tetragonal potassium tetraperoxotantalate (K$_3$Ta(O$_2$)$_4$) (I$\bar{4}$2m); r2SCAN; high-frequency relative permittivity: 2.60; lattice contribution to the permittivity ε$_{latt}$: 7.56; optical refractive index: 1.61; optical birefringence: 0.020; below-gap reflectance: 0.055; electronic polarizability α$_e$: 15.0 Å³ per formula unit